- Ge3Si in P63mc, +3% shear strain between [0001] and [1-100]: GFN1-xTB (tight binding) elastic strain energy 2.035 meV/atom, shear stress 0.910 GPa
- ordered Na₀.₂₅Li₁.₇₅O in No. 8, +1% biaxial strain in (010), no Poisson relaxation: SevenNet-l3i5+D3(BJ) (machine-learned potential) elastic strain energy 0.883 meV/atom, mean in-plane stress σ∥ (positive = tensile) 1.597 GPa
- Rb₂GeS₃ in No. 12, -0.5% (100) biaxial strain: MACE-MPA-0+D3(BJ) (machine-learned potential) elastic strain energy 0.181 meV/atom, mean in-plane stress σ∥ (positive = tensile) -0.193 GPa
- MgI2O6 in P3, -1.6% biaxial strain in the (0001) plane: PBE+D3(BJ) elastic strain energy 2.856 meV/atom, mean in-plane stress σ∥ (positive = tensile) -1.908 GPa
- Sn₄In₂CuAu in No. 164, -2.4% biaxial strain in (101̄0), no Poisson relaxation: PET-OMat-S (machine-learned potential) elastic strain energy 7.030 meV/atom, mean in-plane stress σ∥ (positive = tensile) -1.847 GPa
- ordered Na₀.₅Li₀.₅Cl in No. 123, -4.5% (001) biaxial strain: PET-MAD-S 1.6 (machine-learned potential) elastic strain energy 21.25 meV/atom, mean in-plane stress σ∥ (positive = tensile) -4.335 GPa
- tantalum pentoxide in No. 59, uniaxial [001] strain of +1.5%: PBEsol elastic strain energy 3.081 meV/atom, stress along the uniaxial loading direction (positive for tension) 4.737 GPa
- AlIn₂Sc₂N₅ in No. 160, +2.4% (0001) biaxial strain: PBE elastic strain energy 17.20 meV/atom, mean in-plane stress σ∥ (positive = tensile) 9.474 GPa
- ReW₃ in No. 71, uniaxial [010] strain of +0.8%: PET-OMat-S (machine-learned potential) elastic strain energy 1.200 meV/atom, stress along the uniaxial loading direction (positive for tension) 2.976 GPa
- ordered InP₀.₅As₀.₅ in No. 115, +2% biaxial strain in (001), no Poisson relaxation: LDA elastic strain energy 8.378 meV/atom, mean in-plane stress σ∥ (positive = tensile) 2.518 GPa
- ZrTiO4 in I-4m2, +2% biaxial strain in the (001) plane, other dimensions held: PET-MAD-S 1.6 (machine-learned potential) elastic strain energy 13.56 meV/atom, mean in-plane stress σ∥ (positive = tensile) 8.052 GPa
- HfZrO4 in P-4m2, +0.8% uniaxial strain along [001]: PBE elastic strain energy 0.452 meV/atom, stress along the uniaxial loading direction (positive for tension) 1.931 GPa
- silica in No. 180, shear strain of +3.6% between the [0001] and [112̄0] directions: CHGNet 0.3.0 (machine-learned potential) elastic strain energy 1.417 meV/atom, shear stress 1.131 GPa
- CoSbO₄ in No. 119, +0.8% (100) biaxial strain: SevenNet-l3i5 (machine-learned potential) elastic strain energy 0.941 meV/atom, mean in-plane stress σ∥ (positive = tensile) 1.510 GPa
- Mo₂Ti₅C₃N₄ in No. 8, +3% biaxial strain in (001), no Poisson relaxation: MACE-MPA-0 (machine-learned potential) elastic strain energy 36.37 meV/atom, mean in-plane stress σ∥ (positive = tensile) 17.81 GPa
- Ti₁₁MgSi₈ in No. 83, -0.8% (001) biaxial strain: PET-MAD-S 1.6 (machine-learned potential) elastic strain energy 1.629 meV/atom, mean in-plane stress σ∥ (positive = tensile) -2.171 GPa
- Cr3Si-type Nb₃Sb, uniaxial [001] strain of +0.8%: PBE elastic strain energy 0.930 meV/atom, stress along the uniaxial loading direction (positive for tension) 2.106 GPa
- copper(I) bromide-IV, +2.25% biaxial strain in (001), no Poisson relaxation: r2SCAN+D3(BJ) elastic strain energy 3.566 meV/atom, mean in-plane stress σ∥ (positive = tensile) 1.325 GPa
- AlGaInSb₃ in No. 156, uniaxial [11̄00] strain of +0.75%: HSE06 (remark: doubtful: it includes the strain energy of another functional's geometry) elastic strain energy 0.040 meV/atom
- Ga₂MnTi in No. 65, +2.25% biaxial strain in (001), no Poisson relaxation: PBEsol (remark: doubtful) elastic strain energy 11.19 meV/atom
- Cd₂MgSe₃ in No. 4, +1% strain along the [010] axis, no transverse cell relaxation: PET-OMAD-S (machine-learned potential) elastic strain energy 0.559 meV/atom, stress along the uniaxial loading direction (positive for tension) 0.657 GPa
- Sr2TiNbO6 in P4/mmm, +1.5% biaxial strain in the (001) plane: SevenNet-0 (machine-learned potential) elastic strain energy 5.607 meV/atom, mean in-plane stress σ∥ (positive = tensile) 4.481 GPa
- bismuth ruthenate in No. 227, +0.5% (001) biaxial strain: PET-OMat-S+D3(BJ) (machine-learned potential) elastic strain energy 0.575 meV/atom, mean in-plane stress σ∥ (positive = tensile) 1.440 GPa
- Sn₃Sr₂BaO₆ in No. 5, -3.6% (001) biaxial strain: r2SCAN elastic strain energy 19.80 meV/atom, mean in-plane stress σ∥ (positive = tensile) -5.447 GPa